Computed values

r2SCAN run on Sc-Mg-Ir-Zn compound Sc4MgIr2Zn (R-3m), Mössbauer hyperfine parameters of 193Ir finished: Ir quadrupole splitting = -0.27 mm/s, main component V_zz of the EFG tensor at Ir = -1.78 ×10²¹ V/m², asymmetry parameter of the electric field gradient at Ir = 0.00
r2SCAN run on Ca-Y-Mg-Au compound CaYMg2Au4 (P4/mmm), Mössbauer hyperfine parameters of 197Au finished: Au quadrupole splitting = -0.24 mm/s, main component V_zz of the EFG tensor at Au = -2.01 ×10²¹ V/m², asymmetry parameter of the electric field gradient at Au = 0.84